First-principles data

Cs4GeO3(NH2)2 (P2_1/c) | r2SCAN | energy of formation: -1.1 eV per atom